DFT results

Y2Cu2In (P4/mbm), (201) surface, ending in Cu over Y / r2SCAN / surface relaxation Δz of the outer Cu atoms (relative to the slab center, outward positive): -0.23 Å
BeCN₂ (I-4m2, tetragonal), electron trapped by its own lattice distortion / r2SCAN (remark: the carrier may be free) / polaron self-trapping energy: 0.74 eV / Ec − Et: 3.13 eV / lattice distortion energy: 2.39 eV
CuScAs₂O₇(001) surface (C2, monoclinic), terminated by a half-occupied layer of O over As / r2SCAN / γ_surf: 0.40 J m-2
CuAuGa₂O₄ (P-6m2, hexagonal), O vacancy, 2h site at (1/3, 2/3, 0.32), under growth conditions most favorable to the defect / r²SCAN with HSE06 band edges (remark: further charges may be stable) / formation energy (EF = Eg/2): 1.77 eV
C3H3InO6 (P63), O vacancy, site 6c at 0.15 0.54 0.93, in equilibrium with the phases into which the crystal would decompose / r²SCAN+rVV10 with HSE06 band edges (remark: further charges may be stable) / ΔEf(q = +2) with the Fermi energy at the VBM: -2.51 eV / ΔEf(q = +1) with the Fermi energy at the VBM: 0.26 eV / ΔEf(q = 0) with the Fermi energy at the VBM: 2.28 eV
RbHgSbSe₃(001) surface (P2₁/c, monoclinic), terminated by Sb over Se / r²SCAN+rVV10 / theoretical band gap at the surface: 1.13 eV
Ba₃AlO(111) surface (Pm-3m, cubic), terminated by O over Ba₃Al and, on the other side, terminated by Ba₃Al over O / r²SCAN+rVV10 / mean surface energy γ: 0.74 J m-2 / half the trace of the mean surface stress tensor (tensile positive): -0.1 N/m
MgO (Fm-3m), Ga on Mg's site next to Na on Mg's site / PBE0 / (-2/0) level relative to the valence band maximum: 6.44 eV